PET-OMat-S (machine-learned potential) run on In2BiSbSe4 (space group C2/m) finished: bulk modulus B0 = 41 GPa
PET-OMat-S (machine-learned potential) run on TaNbC (space group P3m1) finished: bulk modulus B0 = 220 GPa
PET-OMat-S (machine-learned potential) run on tetragonal Mg3SSe2 (space group I-4m2) finished: bulk modulus B0 = 48 GPa
PET-OMat-S (machine-learned potential) run on orthorhombic PtPdSr (space group Imma), 1 + 1 superlattice finished: bulk modulus B0 = 95 GPa
MACE-MPA-0 (machine-learned potential) run on HfTiMo2CN3 (space group P3m1), 1 + 1 superlattice finished: bulk modulus B0 = 303 GPa
PET-MAD-S 1.6 (machine-learned potential) run on trigonal BiInCuPd (space group P3m1) finished: bulk modulus B0 = 84 GPa
MACE-MPA-0 (machine-learned potential) run on trigonal ordered AgGa0.5Al0.5O2 (space group P-3m1) finished: bulk modulus B0 = 148 GPa
MACE-MPA-0 (machine-learned potential) run on monoclinic MoZr2HfC2N2 (space group Cm), 1 + 1 superlattice finished: bulk modulus B0 = 202 GPa
PET-MAD-S 1.6 (machine-learned potential) run on monoclinic Ga3Al3P2As2Sb2 (space group Pc), 2 + 2 superlattice finished: bulk modulus B0 = 64 GPa
PET-MAD-S 1.6 (machine-learned potential) run on tetragonal Al2In4PNSb4 (space group P-4m2), 1 + 1 superlattice finished: bulk modulus B0 = 58 GPa
rev-vdW-DF2 run on tetragonal ScHfN2 (space group P4/mmm), 1 + 1 superlattice finished: bulk modulus B0 = 249 GPa
GGA-PBE run on monoclinic BiCd2Ba2AsF2 (space group P2_1/m), 2 + 2 superlattice finished: bulk modulus B0 = 38 GPa
SevenNet-0 (machine-learned potential) run on cubic HgNb3 (space group Pm-3n) finished: bulk modulus B0 = 178 GPa
PET-OMAD-S (machine-learned potential) run on SnCsBrI2 perovskite (space group P4/mmm) finished: bulk modulus B0 = 18 GPa
MACE-MPA-0 (machine-learned potential) run on monoclinic ordered Ta0.5Nb0.5As0.25P0.75 (space group Pm), 2 + 2 superlattice finished: bulk modulus B0 = 210 GPa
PET-OMat-S+D3(BJ) (machine-learned potential) run on Be2IBr3 (space group Cm) finished: bulk modulus B0 = 10 GPa